## monoclinic TaVO5 in P2_1/m, N(O) defect (next to 1 V), doped with 5% nitrogen
DFT (PBE) results
net μ_spin per cell: 1 Bohr magnetons
max. atomic spin moment m_s: 0.377 Bohr magnetons

## monoclinic ordered CdS0.25Se0.5Te0.25 in Pm, V(Cd)⁰ defect (site 3 of 4), supercell of 32 atoms
DFT (PBE) results
remark: doubtful: the moment doesn't fit the electron count, so bands are partly filled on this k-mesh
net μ_spin per cell: 0.658 Bohr magnetons
max. atomic spin moment m_s: 0.065 Bohr magnetons

## Bi2Te2Se, Bi(Se)⁰ defect in a sheet, supercell of 35 atoms
revPBE results
remark: doubtful
net μ_spin per cell: 0.470 Bohr magnetons
max. atomic spin moment m_s: 0.136 Bohr magnetons

## rhombohedral lithium hexafluorophosphate in R-3, Li(i)⁰ defect, biaxially strained by +3% in the (0001) plane (ordered-cell indices), supercell of 32 atoms
MS2 results
net μ_spin per cell: 1 Bohr magnetons
max. atomic spin moment m_s: 0.365 Bohr magnetons